When In5Ti2Zr (I4/mmm, tetragonal) is calculated with DFT-r2SCAN (remark: metallic, and in good metals electrons carry most of the heat), the Pugh's ratio B/G is 1.63, the longitudinal speed of sound is 4.66 km/s, the shear-wave speed c_s is 2.71 km/s, the average speed of sound is 3.00 km/s, the Debye characteristic temperature is 326 K and the κ_L,min is 0.75 W/m-K. We ran r2SCAN+U on Mn7NaO12 (Im-3, cubic) (remark: metallic, and in good metals electrons carry most of the heat) and found that its Pugh's ratio B/G is 2.39, its longitudinal speed of sound is 7.86 km/s, its shear-wave speed c_s is 4.07 km/s, its average speed of sound is 4.56 km/s, its Debye characteristic temperature is 634 K and its κ_L,min is 1.9 W/m-K. We ran DFT-r2SCAN on LaCoCuP2 (I-4m2) (remark: metallic, and in good metals electrons carry most of the heat) and found that its Pugh's ratio B/G is 1.95, its longitudinal speed of sound is 5.23 km/s, its shear-wave speed c_s is 2.89 km/s, its average speed of sound is 3.22 km/s, its Debye characteristic temperature is 374 K and its κ_L,min is 0.94 W/m-K. When Nb6RuTa (I4/mmm, tetragonal) is calculated with DFT-r2SCAN (remark: metallic, and in good metals electrons carry most of the heat), the Pugh's ratio B/G is 3.34, the longitudinal speed of sound is 5.22 km/s, the shear-wave speed c_s is 2.41 km/s, the average speed of sound is 2.72 km/s, the Debye characteristic temperature is 313 K and the κ_L,min is 0.84 W/m-K.